Calculated properties

r2SCAN+D3(BJ) gives PtSSe (C2/m, #12) ((100) biaxial strain, ε = -1.2%) a theoretical smallest direct gap of 1.195 eV. DFT (r2SCAN) predicts that AlKSeTe (I2<sub>1</sub>2<sub>1</sub>2<sub>1</sub>, #24) has a lattice constant a of 7.302 Å, a lattice constant b of 7.628 Å, a lattice constant c of 9.394 Å, a density of 3.461 g/cm³, a mean distance to the nearest neighbour of 2.688 Å and a shortest distance from Te to its first shell of neighbours of 2.622 Å.